First-principles data

PET-OMat-S (machine-learned potential) run on Al2CuNi3Hf2 in P3m1 (remark: without LO-TO splitting) finished: highest-frequency Γ mode without LO–TO splitting = 344 1/cm